Calculated properties

At the SevenNet-l3i5 (machine-learned potential) level, CHfNZr [P3m1] shows a bulk modulus of 237 GPa.
According to r2SCAN, GeO8Si2Sn [Immm] has a hole mass (harmonic mean over directions) of 1.387 m_e.
According to PBEsol, the (110) surface of CoPtAuCu [Pmm2] (4.4 Å film) has a net magnetic moment of 0.60 μB/atom.
According to PBEsol+D3(BJ), BiSb [R3m] has a volume of 31.2 Å³/atom.
According to SevenNet-0 (machine-learned potential), the (001) GeO4Sn surface [P21/c] (10.2 Å film) has a surface energy of 1.20 J/m2.
According to PET-OMat-S (machine-learned potential), S replacing C (next to 4 Nb and 2 Sc) in BCNb2Sc2 [Cm] (1 in 4) has a substitution energy of -1.14 eV.
At the PBE level, the (0001) surface of InCu3O2 [R-3m] (9.8 Å film) shows an ionization energy of 4.48 eV.
At the PBEsol level, AlIn5N6 [P3m1] shows a lattice constant a of 3.463 Å and a lattice constant c of 16.90 Å.